At the r2SCAN on r2SCAN+rVV10 geometries level, one Cl2 molecule in amorphous Si4O5N2 (at one cell's bottleneck, in a ring of 8 Si, 3 N and 5 O atoms, centred 2.13 Å from the nearest atom of the undisturbed glass, closest contact Cl to O 2.57 Å) (remark: not checked against measurements; a learned potential made the glass; for the intact gas, which may also react with the glass) shows an E_TS − E_gas for permeation (TS: highest point of the easiest path through the glass, gas: free-gas reference state) of 4.82 eV and a diffusion barrier (highest point on the lowest-barrier path through the glass, relative to the lowest-energy site) of 4.26 eV.
According to r2SCAN+rVV10, one Xe atom in hydrogenated amorphous silicon-carbon alloy (a-SiC:H) with 42 at.% H (model composition Si₄₀C₄₄H₆₀) (diffusion bottleneck in a single cell, its center 1.45 Å from the closest atom of the guest-free glass, closest contact d(Xe–H) = 2.53 Å) (remark: not checked against measurements; the glass is a bond-switching model) has an E_TS − E_gas for permeation (TS: highest point of the easiest path through the glass, gas: free-gas reference state) of 2.16 eV, a diffusion barrier (highest point on the lowest-barrier path through the glass, relative to the lowest-energy site) of 2.06 eV and a change in the permeation barrier due to zero-point motion of 0.01 eV.
At the r2SCAN on r2SCAN+rVV10 geometries level, one CH4 molecule in porous organosilicate glass (SiCOH) with two methyl groups to three Si (modelled as Si27C18O45H54) (at one cell's bottleneck, centred 2.66 Å from the nearest atom of the undisturbed glass, closest contact H to H 2.25 Å) (remark: not checked against measurements; the glass is a bond-switching model; one of the path's saddles is unconfirmed, so the barrier may be too low) shows an E_TS − E_gas for permeation (TS: highest point of the easiest path through the glass, gas: free-gas reference state) of -0.02 eV and a diffusion barrier (highest point on the lowest-barrier path through the glass, relative to the lowest-energy site) of 0.08 eV.
According to rev-vdW-DF2 on r2SCAN+rVV10 geometries, one Ar atom in a-SiBCN (8 at.% H, Si₂₈B₂₄N₅₄C₈H₁₀ supercell) (site: bottleneck of one cell, ring atoms: 8 Si, 3 B, 11 N, center to nearest atom of undisturbed glass: 1.98 Å, closest contact: Ar–H 2.27 Å) (remark: not checked against measurements; the glass is a bond-switching model) has an E_TS − E_gas for permeation (TS: highest point of the easiest path through the glass, gas: free-gas reference state) of 1.64 eV.
According to r2SCAN+rVV10, one He atom in Si₃₆N₂₂C₂₈H₅₄ model of a-SiCN:H at 39 at% H (diffusion bottleneck in a single cell, its center 2.11 Å from the closest atom of the guest-free glass, closest contact d(He–H) = 2.24 Å) (remark: not checked against measurements; the glass is a bond-switching model) has an E_TS − E_gas for permeation (TS: highest point of the easiest path through the glass, gas: free-gas reference state) of 0.05 eV, a diffusion barrier (highest point on the lowest-barrier path through the glass, relative to the lowest-energy site) of 0.08 eV and a change in the permeation barrier due to zero-point motion of 0.02 eV.
At the r2SCAN+rVV10 level, one HF molecule in B/P co-doped amorphous silica (3 B and 2 P per 14 Si, Si₂₈B₆P₄O₇₅ supercell) (remark: not checked against measurements; the glass is a bond-switching model; for the intact gas, which may also react with the glass) shows a 5-cell median of the bottleneck energy on the easiest permeation path through the glass, relative to the permeant in vacuum of -0.16 eV, an E_top − E_gas for permeation, ZPE included (highest point of the easiest path through the glass above the free-gas level, 5-cell median) of -0.08 eV, a median migration energy E_m of 5 model cells (deepest site to the peak of the lowest-barrier path across the glass) of 0.69 eV and a migration energy E_m including zero-point energy (highest point of the easiest path across the glass, relative to the most stable site, 5-cell median) of 0.70 eV.
At the r2SCAN+rVV10 level, one HCl molecule in amorphous carbon-doped silicon oxide (SiCOH) with a methyl/Si molar ratio of one third (represented by Si₃₀C₁₀O₅₅H₃₀) (diffusion bottleneck in a single cell, its center 1.02 Å from the closest atom of the guest-free glass, closest contact d(H–O) = 1.89 Å) (remark: not checked against measurements; the glass is a bond-switching model) shows an E_TS − E_gas for permeation (TS: highest point of the easiest path through the glass, gas: free-gas reference state) of 0.44 eV, a diffusion barrier (highest point on the lowest-barrier path through the glass, relative to the lowest-energy site) of 0.90 eV and a change in the permeation barrier due to zero-point motion of 0.06 eV.
At the rev-vdW-DF2 on r2SCAN+rVV10 geometries level, one NO molecule in amorphous SiO₂ network (at the migration bottleneck of one glass model, inside a ring with 7 Si and 7 O members, centred 2.07 Å from the nearest atom before gas insertion, tightest contact 2.58 Å from guest N to host O) (remark: not checked against measurements; a learned potential made the glass; the search can miss sites where the gas takes an electron or reacts) shows an E_TS − E_gas for permeation (TS: highest point of the easiest path through the glass, gas: free-gas reference state) of 0.67 eV and a diffusion barrier (highest point on the lowest-barrier path through the glass, relative to the lowest-energy site) of 0.94 eV.
At the rev-vdW-DF2 on r2SCAN+rVV10 geometries level, one NO molecule in H-free a-SiO_xC_y with 9 at.% C (cell composition Si₄₂C₁₀O₆₄) (at the migration bottleneck of one glass model, inside a ring with 9 Si and 9 O members, centred 2.42 Å from the nearest atom before gas insertion, tightest contact 2.52 Å from guest N to host O) (remark: not checked against measurements; the glass is a bond-switching model; the search can miss sites where the gas takes an electron or reacts) shows an E_TS − E_gas for permeation (TS: highest point of the easiest path through the glass, gas: free-gas reference state) of 0.24 eV and a diffusion barrier (highest point on the lowest-barrier path through the glass, relative to the lowest-energy site) of 0.54 eV.
At the r2SCAN on r2SCAN+rVV10 geometries level, one Ne atom in a-SiOCN (11 at.% H, Si₄₀O₄₀N₁₈C₁₀H₁₄ supercell) (remark: not checked against measurements; the glass is a bond-switching model; in some cells the top is approximate, as no saddle converged) shows a 5-cell median of the bottleneck energy on the easiest permeation path through the glass, relative to the permeant in vacuum of 0.38 eV and a median migration energy E_m of 5 model cells (deepest site to the peak of the lowest-barrier path across the glass) of 0.44 eV.
According to PBE0-D3(BJ) on r2SCAN+rVV10 geometries, one N2 molecule in amorphous Ta₂O₅ network (at the migration bottleneck of one glass model, inside a ring with 6 Ta and 6 O members, centred 1.48 Å from the nearest atom before gas insertion, tightest contact 2.38 Å from guest N to host O) (remark: not checked against measurements; a learned potential made the glass; bonds of the glass change; a lower path may be missing) has an E_TS − E_gas for permeation (TS: highest point of the easiest path through the glass, gas: free-gas reference state) of 2.70 eV and a diffusion barrier (highest point on the lowest-barrier path through the glass, relative to the lowest-energy site) of 2.48 eV.
According to r2SCAN on r2SCAN+rVV10 geometries, one triplet O2 molecule in OH-containing amorphous SiO₂ (OH/Si molar ratio 1/6, cell composition Si₃₆O₇₅H₆) (at the bottleneck of one simulation cell, in a ring of 10 Si and 10 O, centered 2.28 Å from the nearest atom of the unperturbed glass, shortest O–O contact 2.58 Å) (remark: not checked against measurements; the glass is a bond-switching model; the search can miss sites where the gas takes an electron or reacts) has an E_TS − E_gas for permeation (TS: highest point of the easiest path through the glass, gas: free-gas reference state) of 0.44 eV and a diffusion barrier (highest point on the lowest-barrier path through the glass, relative to the lowest-energy site) of 0.53 eV.
At the r2SCAN+rVV10 level, one Kr atom in phosphosilicate glass (PSG) with P:Si = 1:8 (Si₃₂P₄O₇₄ model) (single-cell bottleneck in a ring containing 7 silicon, 2 phosphorus and 9 oxygen atoms, center-to-nearest-atom distance 1.93 Å in the pristine glass, closest approach 2.66 Å between Kr and O) (remark: not checked against measurements; the glass is a bond-switching model) shows an E_TS − E_gas for permeation (TS: highest point of the easiest path through the glass, gas: free-gas reference state) of 1.88 eV, a diffusion barrier (highest point on the lowest-barrier path through the glass, relative to the lowest-energy site) of 2.14 eV and a change in the permeation barrier due to zero-point motion of 0.02 eV.
At the rev-vdW-DF2 on r2SCAN+rVV10 geometries level, one HF molecule in organosilicate glass (SiCOH) with 25% of its bridges as Si-CH₂-Si (Si₃₂C₁₆O₄₈H₃₂ model) (single-cell bottleneck in a ring containing 7 silicon, 1 carbon and 6 oxygen atoms, center-to-nearest-atom distance 2 Å in the pristine glass, closest approach 1.45 Å between H and O) (remark: not checked against measurements; the glass is a bond-switching model) shows an E_TS − E_gas for permeation (TS: highest point of the easiest path through the glass, gas: free-gas reference state) of 0.34 eV and a diffusion barrier (highest point on the lowest-barrier path through the glass, relative to the lowest-energy site) of 0.86 eV.
According to r2SCAN on r2SCAN+rVV10 geometries, one Ne atom in amorphous HfO₂ network (diffusion bottleneck in a single cell, its center 1.56 Å from the closest atom of the guest-free glass, closest contact d(Ne–O) = 2.21 Å) (remark: not checked against measurements; a learned potential made the glass; bonds of the glass change; the gas only turns or shifts at the saddle) has an E_TS − E_gas for permeation (TS: highest point of the easiest path through the glass, gas: free-gas reference state) of 2.66 eV.
According to r2SCAN+rVV10, one Ar atom in borosilicate glass with an atomic ratio B:Si = 4:15 (modeled as Si₃₀B₈O₇₂) (single-cell bottleneck in a ring containing 6 silicon, 2 boron and 8 oxygen atoms, center-to-nearest-atom distance 2.02 Å in the pristine glass, closest approach 2.57 Å between Ar and O) (remark: not checked against measurements; the glass is a bond-switching model) has an E_TS − E_gas for permeation (TS: highest point of the easiest path through the glass, gas: free-gas reference state) of 1.26 eV, a diffusion barrier (highest point on the lowest-barrier path through the glass, relative to the lowest-energy site) of 1.52 eV and a change in the permeation barrier due to zero-point motion of 0.02 eV.
At the r2SCAN on r2SCAN+rVV10 geometries level, one Ar atom in amorphous ZrO₂ network (at the migration bottleneck of one glass model, inside a ring with 5 Zr and 5 O members, centred 1.75 Å from the nearest atom before gas insertion, tightest contact 2.45 Å from guest Ar to host O) (remark: not checked against measurements; a learned potential made the glass; bonds of the glass change; a lower path may be missing) shows an E_TS − E_gas for permeation (TS: highest point of the easiest path through the glass, gas: free-gas reference state) of 5.60 eV and a diffusion barrier (highest point on the lowest-barrier path through the glass, relative to the lowest-energy site) of 3.97 eV.
At the PBE0-D3(BJ) on r2SCAN+rVV10 geometries level, one H2 molecule in hydrogenated amorphous silicon nitride (a-SiN:H, 20 at.% H, Si₄₄N₆₂H₂₆ supercell) (permeation bottleneck of one glass cell, within a ring comprising 10 silicon and 10 nitrogen atoms, nearest atom of the undisturbed matrix 1.68 Å from the centre, shortest contact 1.94 Å, H to H) (remark: not checked against measurements; the glass is a bond-switching model) shows an E_TS − E_gas for permeation (TS: highest point of the easiest path through the glass, gas: free-gas reference state) of 0.34 eV and a diffusion barrier (highest point on the lowest-barrier path through the glass, relative to the lowest-energy site) of 0.53 eV.
According to r2SCAN on r2SCAN+rVV10 geometries, one Kr atom in Si₄₆N₃₂C₂₆H₂₈ model of a-SiCN:H at 21 at% H (site: bottleneck of one cell, ring atoms: 8 Si, 4 C, 4 N, center to nearest atom of undisturbed glass: 1.57 Å, closest contact: Kr–H 2.20 Å) (remark: not checked against measurements; the glass is a bond-switching model) has an E_TS − E_gas for permeation (TS: highest point of the easiest path through the glass, gas: free-gas reference state) of 2.98 eV and a diffusion barrier (highest point on the lowest-barrier path through the glass, relative to the lowest-energy site) of 3.02 eV.
At the rev-vdW-DF2 on r2SCAN+rVV10 geometries level, one He atom in amorphous Al₂O₃ network (at the migration bottleneck of one model cell, inside a ring containing 5 Al and 5 O, centre 1.76 Å from the nearest atom of the guest-free glass, minimum guest–host distance 1.86 Å (He–Al)) (remark: not checked against measurements; a learned potential made the glass) shows an E_TS − E_gas for permeation (TS: highest point of the easiest path through the glass, gas: free-gas reference state) of 1.47 eV and a diffusion barrier (highest point on the lowest-barrier path through the glass, relative to the lowest-energy site) of 1.33 eV.
According to r2SCAN+rVV10, one triplet O2 molecule in amorphous Si₂N₂O network (diffusion bottleneck in a single cell, its center 1.54 Å from the closest atom of the guest-free glass, closest contact d(O–N) = 2.22 Å) (remark: not checked against measurements; a learned potential made the glass; the search can miss sites where the gas takes an electron or reacts; for the intact gas, which may also react with the glass; the gas reacts beyond the saddle) has an E_TS − E_gas for permeation (TS: highest point of the easiest path through the glass, gas: free-gas reference state) of 3.38 eV, a diffusion barrier (highest point on the lowest-barrier path through the glass, relative to the lowest-energy site) of 3.08 eV and a change in the permeation barrier due to zero-point motion of 0.06 eV.
At the PBE0-D3(BJ) on r2SCAN+rVV10 geometries level, one He atom in amorphous InGaZnO₄ network (at one cell's bottleneck, in a ring of 1 Ga, 1 In, 2 Zn and 4 O atoms, centred 1.58 Å from the nearest atom of the undisturbed glass, closest contact He to Zn 1.85 Å) (remark: not checked against measurements; a learned potential made the glass) shows an E_TS − E_gas for permeation (TS: highest point of the easiest path through the glass, gas: free-gas reference state) of 1.49 eV and a diffusion barrier (highest point on the lowest-barrier path through the glass, relative to the lowest-energy site) of 1.18 eV.
According to r2SCAN+rVV10, one H2 molecule in hydrogenated amorphous silicon, with 10% H (modelled as H12Si108) (at one cell's bottleneck, in a ring of 7 Si atoms, centred 1.97 Å from the nearest atom of the undisturbed glass, closest contact H to Si 1.94 Å) (remark: not checked against measurements; a learned potential made the glass; for the intact gas, which may also react with the glass) has an E_TS − E_gas for permeation (TS: highest point of the easiest path through the glass, gas: free-gas reference state) of 1.60 eV, a diffusion barrier (highest point on the lowest-barrier path through the glass, relative to the lowest-energy site) of 1.67 eV and a change in the permeation barrier due to zero-point motion of 0.11 eV.
According to r2SCAN on r2SCAN+rVV10 geometries, one Ar atom in methyl-terminated OSG (SiCOH) with Me/Si = 1.0 (Si₂₂C₂₂O₃₃H₆₆ cell) (diffusion bottleneck in a single cell, its center 1.66 Å from the closest atom of the guest-free glass, closest contact d(Ar–H) = 2.53 Å) (remark: not checked against measurements; the glass is a bond-switching model; the gas only turns or shifts at the saddle; one of the path's saddles is unconfirmed, so the barrier may be too low) has an E_TS − E_gas for permeation (TS: highest point of the easiest path through the glass, gas: free-gas reference state) of 0.44 eV and a diffusion barrier (highest point on the lowest-barrier path through the glass, relative to the lowest-energy site) of 0.43 eV.